1. Zn$_{2}$Si$_{2}$AsP$_{3}$ (C2): PBEsol calculated VBM–CBM gap 1.10 eV
2. Cu2ZnBr4 (I-42m): LDA calculated smallest direct gap 1.319 eV
3. Ti$_{4}$Ru$_{5}$Sn intermetallic (P4/mmm), (101) facet, d$_{slab}$ = 9.0 Å: vdW-DF-cx (remark: doubtful: it includes the strain energy of another functional's geometry) surface energy γ 3.08 J/m^2
4. BaSr4SnS6 (C2/m): HSE06 formation energy from the elements -1.96 eV atom⁻¹
5. Mg2VI6 (P-31m): PET-OMat-S+D3(BJ) (machine-learned potential) formation energy from the elements -1.16 eV atom⁻¹
6. Pt$_{3}$AuZn$_{2}$ intermetallic (P4/mmm), neutral interstitial oxygen ($\mathrm{O_{i}}$), 24-atom host supercell: HSE06 density of electronic states g(E) within roughly 0.4 eV on either side of the Fermi level 0.266 states/eV per atom
7. Zr$_{4}$SiC$_{2}$ (P2$_{1}$/m), neutral silicon vacancy (VSi), 28-atom host supercell: PBEsol density of electronic states g(E) within roughly 0.4 eV on either side of the Fermi level 0.575 states/eV per atom
8. Ti5Hf2C2N5 (P-1), neutral N vacancy (next to 6 Ti), 28-atom cell, from the pure elements: r²SCAN-L (remark: doubtful: it includes the strain energy of another functional's geometry) E$_{form}$ 3.24 eV
9. Cu2NiAsS4 (I-42m): HISS calculated VBM–CBM gap 0.00 eV
10. ordered PtGe$_{0.5}$Si$_{0.5}$(100) (Pmc2$_{1}$), d$_{slab}$ = 9.1 Å: r2SCAN surface energy γ 1.38 J/m^2
11. magnesium ruthenium rhodium silicide MgRuRhSi (F-43m): r2SCAN atomic volume 13.1 Å^3/atom
12. ordered Sn$_{0.125}$Ge$_{0.125}$Si$_{0.75}$ (P3m1), gallium at the germanium position (GaGe), on 1 of 4 sublattice sites: r2SCAN length of lattice vector a 3.933 Å, lattice constant c 13.16 Å, average bond length at the dopant site (4 nearest neighbors) 2.398 Å, relative change in volume per atom -0.135 %
13. WPO$_{5}$ (C2/c), fluorine at the oxygen position (FO) (site 2 of 3), on 1 of 20 sublattice sites: r2SCAN length of lattice vector a 7.022 Å, cell length b 8.057 Å, lattice constant c 7.270 Å, average nearest-neighbor distance at the doped site 1.631 Å, relative change in volume per atom 1.830 %
14. Ir2CuZn5 (I4/mmm): LDA (remark: doubtful) density of electronic states g(E) within roughly 0.4 eV on either side of the Fermi level 0.350 states/eV per atom
15. CaTi3Bi4 (Fmmm), Ta substituting for Ti (site 2 of 2), 1 in 12: PET-OMat-S (machine-learned potential) energy of substitution 1.08 eV
16. HgZn$_{3}$STe$_{3}$ (P3m1): r²SCAN+D3(BJ)+SOC (remark: doubtful: it includes the strain energy of another functional's geometry) formation energy from the elements -0.47 eV atom⁻¹
17. MgB$_{2}$C$_{2}$(001) (Pnnm), d$_{slab}$ = 6.9 Å: PBEsol surface energy γ 2.77 J/m^2
18. zirconium iron antimonide ZrFeSb (P6$_{3}$mc), (11-20) facet, d$_{slab}$ = 10.8 Å: HISS density of electronic states g(E) within roughly 0.2 eV on either side of the Fermi level 0.380 states/eV per atom, DOS spin polarization near E$_{F}$ -15.11 %, highest spin moment of any atom 3.009 μ_B
19. barium yttrium bismuth sulfide Ba$_{2}$Y$_{2}$Bi$_{2}$S (I4/mmm): PET-OMat-S (machine-learned potential) atomic volume 35.6 Å^3/atom
20. 4H(b)-TaSe$_{2}$, rhenium at the tantalum position (ReTa) (site 2 of 2), on 1 of 12 sublattice sites: r²SCAN+D3(BJ) energy of substitution 1.18 eV
21. strontium zirconium oxide SrZrO$_{3}$ (C2/c), (110) facet, d$_{slab}$ = 11.1 Å: MS-B86bl (remark: doubtful: it includes the strain energy of another functional's geometry) surface energy γ 1.31 J/m^2
22. lanthanum palladium copper germanide La$_{2}$PdCuGe$_{2}$ (P-6m2), neutral palladium interstitial ($\mathrm{Pd_{i}}$), 24-atom host supercell: rev-vdW-DF2 density of electronic states g(E) within roughly 0.4 eV on either side of the Fermi level 0.585 states/eV per atom
23. Zr$_{3}$NbBi intermetallic (C2/m), (100) facet, d$_{slab}$ = 10.9 Å: OFR2 density of electronic states g(E) within roughly 0.2 eV on either side of the Fermi level 1.079 states/eV per atom
24. MgYPdAg intermetallic (F-43m), (110) facet, d$_{slab}$ = 12.0 Å: r²SCAN+D3(BJ) surface energy γ 1.28 J/m^2